Simulation summary

Task: estimate the HSE result for a two-dimensional (2D) nanosheet of ordered Mg0.5Cd0.5I2 (remark: doubtful: it includes the strain energy of another functional's geometry).
Answer: alloy formation energy referenced to the corresponding CdI2 and MgI2 sheets 3.490 meV/atom

Q: What does PBE+D4 give for a two-dimensional (2D) nanosheet of ordered Mg0.25Cd0.75I2 (remark: doubtful: it includes the strain energy of another functional's geometry)?
A: The alloy formation energy referenced to the corresponding CdI2 and MgI2 sheets is 3.056 meV/atom.

Task: estimate the PBE+D4 result for a sheet of Mg3CdI8 (remark: doubtful: it includes the strain energy of another functional's geometry).
Answer: alloy formation energy referenced to the corresponding CdI2 and MgI2 sheets 3.347 meV/atom